1. amorphous SiO2 surface with an OH density of 4.1 nm⁻², inhibitor layer of bis(dimethylamino)dimethylsilane (bound by SiMe2(NMe2)2 + H* → SiC4H12N* + C2H7N), simulation cell cross-section 1.45 nm²: rev-vdW-DF2//r2SCAN+rVV10 (remark: r2SCAN+rVV10 missed its lab check on layers' densities and losses; one patch of a glass that a learned potential made; the slab has a lower form) saturation coverage θ_sat (filled until no sites remain or further molecules gain over 0.7 eV less than the first) 2.1 molecules per nm²
2. low-density a-InGaZnO4 (ρ = 5.24 g/cm³), nearest metal to an H on metal at interstitial H (charge -1): LAK ΔSCF on r2SCAN geometries (remark: not checked against measurements; a learned potential made the glass; without the cell's charged background, about 0.2 eV higher per unit of positive charge; most sites probably have a lower form) Ga 2p BE shift vs. the defect-free film's Ga mean (average of 10 Ga sites) -0.14 eV, minimum Ga 2p core-level shift (CLS) across 10 Ga sites, referenced to the mean Ga binding energy in the defect-free film -0.59 eV, highest Ga 2p core-level shift among 10 Ga sites, relative to the mean Ga 2p binding energy of the defect-free film 0.18 eV, Ga 2p XPS binding energy shift from the gallium average of the defect-free film, mean of the 5 sites coordinated to 3 O and 1 H -0.12 eV, Ga 2p XPS binding energy shift from the gallium average of the defect-free film, mean of the 5 sites coordinated to 4 O and 1 H -0.16 eV
3. elementary step SiHCl2* + * → SiHCl* + Cl* on Mo(321): harmonic transition-state theory on rev-vdW-DF2 (remark: this method missed its lab check on barriers) 200 °C forward rate constant, log10(k/s⁻¹) 12.3, 300 °C forward rate constant, log10(k/s⁻¹) 12.4, 400 °C forward rate constant, log10(k/s⁻¹) 12.4, log10(k_rev/s⁻¹) at 300 °C, per site at unit coverages 2.8
4. gas-phase reaction P(NCO)3 → P(NCO)2 + NCO: PBE0-D3(BJ) d(P-N) to the leaving ligand in the reactant 1.691 Å, total Mayer-Wiberg bond order to the leaving ligand 0.84, relaxed force constant of the cleaved bond, before cleavage 330 N/m, Q_Bader(L), L = leaving ligand, reactant geometry -0.74 e, De (frozen fragment geometries) 372 kJ/mol
5. H loss from cyclo[C(CHCH2)CHCHCHCHCH]* to the surface, giving cyclo[C(CHCH)CHCHCHCHCH]* + H*, on Ru(0001): harmonic transition-state theory on r2SCAN+rVV10//rev-vdW-DF2 (remark: the same calculation in rev-vdW-DF2 missed its lab check on barriers) 200 °C forward rate constant, log10(k/s⁻¹) 8.8, 300 °C forward rate constant, log10(k/s⁻¹) 9.5, 400 °C forward rate constant, log10(k/s⁻¹) 10.1, log10(k_rev/s⁻¹) at 300 °C, per site at unit coverages 6.4, log10 of the reactive sticking probability at 300 °C 0.0
6. the reaction N2* → 2 N* on Ir(211) precovered with 11.0 F per nm², 1.09 nm² cell: rev-vdW-DF2 (remark: not checked against measurements; the layer rearranges into a higher form than its reference, and a lower one may exist) reaction energy with each species adsorbed separately 1.74 eV
7. amorphous HfO2 film surface carrying 6.7 fluorine atoms per nm², reaction Hf* + F* + HI(g) → HfI* + HF(g) at a top Hf atom (originally bonded to 5 F and 1 O), 1.19 nm^2 surface supercell: HSE06-D3(BJ)//r2SCAN+rVV10 (remark: not checked against measurements; one patch of a glass that a learned potential made; the surface is metastable, as it has a lower form) reaction energy of the ligand's uptake -0.02 eV
8. Mg at the coincidence interface of Cu(111) with Si-terminated 3C-SiC(111), one solute atom per 0.72 nm², matched at 13:9 surface cells, rotated by 13.9°, SiC strained by -1.4% and -1.4%: PBEsol (remark: the same calculation in r2SCAN missed its lab check; an idealized interface, with no sites tried inside the SiC; the conductor would break within itself first) Δ(2γ_int) per solute atom in the Rice-Wang model, solute on the Cu fracture surface (negative = embrittling) -0.41 eV
9. Al-doped wurtzite Zn0.67Mg0.33O with Al on 12.5% of cation sites and charge-compensating vacancies on 6.25% of cation sites, zero external stress, random alloy modelled by one Zn23Mg16Al6O48 SQS: r2SCAN+rVV10 (remark: not checked against measurements) unit-cell parameter a 3.223 Å, c 5.082 Å
10. substitutional La on the Zr site in the TiN(001)/m-ZrO2(010)/TiN(001) metal–insulator–metal stack, N = 9.2×10¹³ cm⁻², 2.7 Å from the electrode's outermost plane at interface 1, site with 1 N and 6 O bonds: PBEsol (remark: one site in one model) number of electrons donated to the metal gate by the defect, Bader partitioning -0.42, Q_Bader(La) 2.09 e
11. HCHO adsorbed on Si-terminated ZrSi2(021) (axes c < a < b): detailed balance with unit sticking on r2SCAN+rVV10//rev-vdW-DF2 (remark: the same calculation in rev-vdW-DF2 missed its lab check on binding energies) desorption rate constant at 200 °C, log10(k/s⁻¹) -3.8, desorption rate constant at 300 °C, log10(k/s⁻¹) -0.2, desorption rate constant at 400 °C, log10(k/s⁻¹) 2.3
12. AlN(0001) with a full mixed monolayer on the first-layer Al atoms (75% OH, 25% H2O), band of the O-H stretch of weakly hydrogen-bonded OH bonded to Al (the higher in wavenumber of 2 such; one mode per cell), supercell cross-section 1.0 nm²: r2SCAN+rVV10 (remark: the slab has an unscreened polarization field; noisy force constants) bond-parallel Cartesian force constant k∥ between the two bonded atoms 49.5 eV/Å²
13. a 3-atom Ir cluster on Si(100)-(2×1), with one OH and one H on each dimer, and every OH on the same side of the row, lowest form found, including any reaction with the surface: r2SCAN+rVV10 (remark: this method missed its lab check; an atom lies within the surface; it reacts with the surface, and a lower structure may well be missing) binding energy per atom relative to isolated adatoms (positive = bound) 0.71 eV, E_form per atom (vs. bulk metal) 0.70 eV, per-atom atomization energy of the supported cluster, to free atoms and the bare surface 6.88 eV
14. bare Rh(111) slab, C atom (in C6H18N3Si; bonded to 3 H and N; C-N 1.45 Å) of reacted SiH(NMe2)3 (split into C6H18N3Si (on Rh) and H (on Rh)), surface concentration Γ = 1.01 nm⁻²: r2SCAN+rVV10 (remark: other products may be lower) length of the shortest carbon–hydrogen bond 1.09 Å, largest bond length d(C–H) 1.10 Å, z coordinate relative to the highest non-hydrogen atom of the slab without adsorbate 3.6 Å
15. the aqueous cleavage of the P-O bond of PO(OH)2-OSi(OH)3 (a cluster model of phosphosilicate glass) by water, 3 further explicit waters, in pure water, associative path: LC-ωPBE-D3(BJ)/SMD//B3LYP-D4 (remark: this method missed its lab check) ΔG of the reactant complex vs. separated reactants (25 °C) -24.5 kJ/mol, Gibbs energy of activation for TS1 measured from the separated reactants (P-O formation and H transfer, 25 °C) 110.4 kJ/mol, relative free energy ΔG of the adduct IM1 at 25 °C (separated reactants taken as zero) 105.9 kJ/mol, G(INT2, adduct) − G(separated reactants) at 25 °C 73.3 kJ/mol, ΔG(TS3, P–O cleavage + H transfer) vs. separated reactants at 25 °C 107.4 kJ/mol, relative Gibbs energy of the post-reaction complex (25 °C, separated reactants as zero) -1.3 kJ/mol
16. a Si dangling bond (backed by two Si and one O) near the interface of HfO2/SiO2 on Si(001), 0.6 Å into the Si from interface 1, the upper (001) face of Si against SiO2, total charge 0, reaction: Si• + HF → Si-F + H: LC-ωPBE (remark: one path at one site in one model; the released atom ends up bonded, not free; not checked against measurements) ETS relative to neutral DB + HF(g) 1.29 eV, final-state energy on the reaction path, measured from the unreacted neutral dangling bond and isolated HF -0.66 eV, ΔE_rxn (separated reactants → separated products) -0.19 eV